Computed values

Si2H6(ads) → SiH3SiH2(ads) + H(ads) on Mo(110) at a N(CH3)2 precoverage of 2.7 nm⁻², 1.12 nm² surface supercell
functional: r²SCAN+rVV10//rev-vdW-DF2
remark: the same calculation in rev-vdW-DF2 missed its lab check on clean surfaces' barriers; the layer rearranges into a higher form than its reference, and a lower one may exist; an adsorbate has partly split; an adsorbed state may be short-lived; no saddle was found on the path; a reactant or product has no intact minimum; further bonds break past the saddle
peak energy of the proposed pathway relative to the adsorbed products at infinite separation: 4.15 eV